Sn on Ga's site next to a vacancy of Ga in zinc-blende GaAs [F-43m] (charge 0, spin 1, about Cs symmetry, nucleus: As with 3 Ga at 2.44 to 2.46 Å, 3.71 Å from the atom with the most spin, mean of 2 alike) was studied in HSE06 (remark: probably depends on the cell's size; rough, as it's sensitive to the k-mesh), where its arsenic-75 quadrupolar coupling constant CQ equals 50.0 MHz and its asymmetry of the EFG tensor equals 0.30.